DFT results

## scheelite-type lutetium orthovanadate in I41/a, no. 88
rSCAN results
remark: doubtful: it includes the strain energy of another functional's geometry
E_form: -3.25 eV atom⁻¹

## strontium cerate in P3m1, no. 156, -1% biaxial strain in the (0001) plane
DFT-r2SCAN results
calculated smallest direct gap: 2.329 eV